Relaxed structures from a DFT study of the reaction NH3(g) + CH3* → NH2* + CH4(g) (exchange with a surface group; the molecule's H atom bonds to the surface group's C atom, and the rest of the molecule stays on the surface) at a surface Ga atom on otherwise H-covered GaN(0001), strained by −3.0% in its plane

They can include metastable forms and reference structures, such as a clean host or a free molecule. Learned potentials proposed many of the starting structures, and made any amorphous part.

A slab (B3CF9Ga48H23N49), relaxed in r2SCAN+rVV10 with the first 45 atoms held:
133
Lattice="10.675 0 0 -5.3375 9.2448 0 0 0 27.5" pbc="T T F"
F 2.981 1.156 6
F 8.184 2.003 6
F -0.489 3.004 6
F -2.357 4.237 6
F 2.846 5.085 6
F 4.848 6.086 6
F 2.981 7.319 6
F -2.491 8.167 6
F -0.489 9.167 6
B 3.558 0 6.457
B -1.779 3.082 6.457
B 3.558 6.163 6.457
H 8.896 0 6.987
H 0.89 1.541 6.987
H 6.227 1.541 6.987
H 3.558 3.082 6.987
H 0.89 4.622 6.987
H 6.227 4.622 6.987
H -1.779 6.163 6.987
H -4.448 7.704 6.987
H 0.89 7.704 6.987
N 3.558 0 7.997
N 8.896 0 7.997
N 0.89 1.541 7.997
N 6.227 1.541 7.997
N -1.779 3.082 7.997
N 3.558 3.082 7.997
N 0.89 4.622 7.997
N 6.227 4.622 7.997
N -1.779 6.163 7.997
N 3.558 6.163 7.997
N -4.448 7.704 7.997
N 0.89 7.704 7.997
Ga 1.779 0 8.648
Ga 7.117 0 8.648
Ga -0.89 1.541 8.648
Ga 4.448 1.541 8.648
Ga 1.779 3.082 8.648
Ga 7.117 3.082 8.648
Ga -0.89 4.622 8.648
Ga 4.448 4.622 8.648
Ga -3.558 6.163 8.648
Ga 1.779 6.163 8.648
Ga -0.89 7.704 8.648
Ga 4.448 7.704 8.648
N 1.776 0 10.586
N 7.115 0.001 10.576
N -0.886 1.538 10.59
N 4.449 1.545 10.585
N 1.781 3.08 10.576
N 7.112 3.078 10.59
N -0.888 4.626 10.59
N 4.448 4.618 10.591
N -3.557 6.164 10.574
N 1.775 6.163 10.59
N -0.888 7.703 10.585
N 4.45 7.706 10.59
Ga 3.559 0.002 11.274
Ga 8.893 0 11.271
Ga 0.894 1.54 11.28
Ga 6.222 1.538 11.28
Ga -1.779 3.081 11.273
Ga 3.558 3.077 11.282
Ga 0.891 4.618 11.274
Ga 6.228 4.624 11.27
Ga -1.779 6.168 11.275
Ga 3.558 6.162 11.274
Ga -4.445 7.705 11.276
Ga 0.887 7.706 11.276
N 3.561 0.004 13.218
N 8.885 0.001 13.202
N 0.9 1.544 13.212
N 6.218 1.531 13.213
N -1.78 3.081 13.236
N 3.551 3.073 13.215
N 0.895 4.611 13.206
N 6.233 4.631 13.201
N -1.785 6.172 13.205
N 3.558 6.163 13.237
N -4.439 7.703 13.207
N 0.887 7.711 13.207
Ga 1.78 0 13.91
Ga 7.113 -0.001 13.93
Ga -0.872 1.516 13.88
Ga 4.446 1.544 13.929
Ga 1.782 3.079 13.945
Ga 7.086 3.078 13.88
Ga 4.462 4.595 13.884
Ga -0.879 4.65 13.878
Ga -3.557 6.166 13.927
Ga 1.749 6.164 13.883
Ga -0.889 7.705 13.909
Ga 4.464 7.729 13.879
N 9.802 1.505 15.843
N 7.077 3.08 15.841
N 4.475 4.592 15.84
N -0.874 4.656 15.839
N -3.558 6.162 15.837
N 1.741 6.158 15.847
N -0.88 7.691 15.837
N 4.465 7.74 15.844
N -3.574 9.243 15.839
N 1.783 9.242 15.84
N 4.452 1.563 15.868
N 1.779 3.084 15.859
Ga 8.895 3.08 16.147
Ga 3.561 6.161 16.149
Ga -1.779 9.243 16.423
Ga 8.869 -0.001 16.64
Ga 0.904 1.543 16.613
Ga 6.23 1.518 16.617
Ga 0.893 4.6 16.639
Ga 6.245 4.645 16.63
Ga -1.794 6.175 16.609
Ga -4.432 7.695 16.603
Ga 0.889 7.722 16.606
Ga 3.544 3.088 16.653
H 0.881 1.494 18.171
H 6.254 1.503 18.174
H 0.839 4.635 18.188
H 6.258 4.633 18.18
H -1.788 6.189 18.168
H -4.421 7.704 18.167
H 0.867 7.718 18.169
H 3.554 9.236 18.19
N -1.79 9.171 18.464
C 3.551 3.251 18.626
H -1.049 8.551 18.789
H -2.684 8.804 18.789
H 3.693 0.845 18.878
H 3.52 4.309 18.897
H 2.671 2.789 19.078
H 4.464 2.848 19.071

A slab (B3F9Ga48H19N49), relaxed in r2SCAN+rVV10 with the first 45 atoms held:
128
Lattice="10.675 0 0 -5.3375 9.2448 0 0 0 27.5" pbc="T T F"
F 2.981 1.156 6
F 8.184 2.003 6
F -0.489 3.004 6
F -2.357 4.237 6
F 2.846 5.085 6
F 4.848 6.086 6
F 2.981 7.319 6
F -2.491 8.167 6
F -0.489 9.167 6
B 3.558 0 6.457
B -1.779 3.082 6.457
B 3.558 6.163 6.457
H 8.896 0 6.987
H 0.89 1.541 6.987
H 6.227 1.541 6.987
H 3.558 3.082 6.987
H 0.89 4.622 6.987
H 6.227 4.622 6.987
H -1.779 6.163 6.987
H -4.448 7.704 6.987
H 0.89 7.704 6.987
N 3.558 0 7.997
N 8.896 0 7.997
N 0.89 1.541 7.997
N 6.227 1.541 7.997
N -1.779 3.082 7.997
N 3.558 3.082 7.997
N 0.89 4.622 7.997
N 6.227 4.622 7.997
N -1.779 6.163 7.997
N 3.558 6.163 7.997
N -4.448 7.704 7.997
N 0.89 7.704 7.997
Ga 1.779 0 8.648
Ga 7.117 0 8.648
Ga -0.89 1.541 8.648
Ga 4.448 1.541 8.648
Ga 1.779 3.082 8.648
Ga 7.117 3.082 8.648
Ga -0.89 4.622 8.648
Ga 4.448 4.622 8.648
Ga -3.558 6.163 8.648
Ga 1.779 6.163 8.648
Ga -0.89 7.704 8.648
Ga 4.448 7.704 8.648
N 4.449 1.544 10.586
N 9.785 1.539 10.59
N 1.775 3.082 10.574
N 7.115 3.093 10.585
N -0.888 4.635 10.594
N 4.449 4.623 10.59
N -3.554 6.165 10.584
N 1.778 6.166 10.598
N -0.888 7.695 10.582
N 4.454 7.699 10.593
N -3.568 9.242 10.582
N 1.78 9.232 10.569
Ga 6.24 1.538 11.244
Ga 0.892 1.537 11.274
Ga -1.776 3.089 11.269
Ga 3.554 3.086 11.266
Ga 0.89 4.622 11.277
Ga 6.224 4.63 11.282
Ga -1.779 6.172 11.299
Ga 3.559 6.161 11.289
Ga -4.443 7.703 11.289
Ga 0.878 7.704 11.288
Ga -1.784 9.234 11.259
Ga 3.558 9.238 11.265
N 0.895 1.538 13.205
N 6.266 1.53 13.157
N -1.772 3.097 13.229
N 3.545 3.082 13.197
N 0.896 4.616 13.212
N 6.216 4.637 13.225
N -1.784 6.184 13.242
N -4.435 7.701 13.223
N 0.863 7.71 13.225
N -1.791 9.231 13.193
N 3.553 9.228 13.193
N 3.559 6.153 13.266
Ga 4.478 1.528 13.794
Ga 1.78 0.003 13.926
Ga 9.79 1.515 13.856
Ga 1.772 3.073 13.922
Ga 7.093 3.082 13.865
Ga 4.45 4.581 13.921
Ga -0.872 4.66 13.898
Ga 1.744 6.171 13.898
Ga 4.47 7.723 13.899
Ga 1.782 9.237 13.916
Ga -3.559 6.166 13.962
Ga -0.905 7.727 13.975
N 4.548 1.54 15.664
N 9.763 1.504 15.8
N 1.758 3.064 15.849
N 7.092 3.106 15.818
N 1.796 9.221 15.821
N 1.757 0.02 15.859
N -0.855 4.677 15.869
N 1.729 6.171 15.854
N 7.107 6.153 15.875
N 4.476 7.718 15.86
N -0.922 7.756 15.938
N 4.428 4.542 15.956
Ga -1.771 3.099 16.142
Ga 3.545 6.158 16.19
Ga 3.549 0.138 16.481
Ga 6.262 1.52 16.532
Ga 3.536 2.909 16.491
Ga 0.834 1.539 16.605
Ga -4.417 7.704 16.646
Ga 3.532 9.235 16.63
Ga 0.917 4.606 16.651
Ga 6.248 4.629 16.67
Ga -1.802 6.194 16.673
Ga 0.879 7.74 16.651
N 3.441 1.531 18.02
H 0.671 1.588 18.15
H 6.23 1.556 18.09
H 8.896 0.019 18.176
H 0.989 4.596 18.201
H 6.244 4.557 18.22
H -1.79 6.13 18.222
H -4.428 7.726 18.198
H 0.94 7.727 18.201
H 4.299 1.531 18.569
H 2.655 1.526 18.664
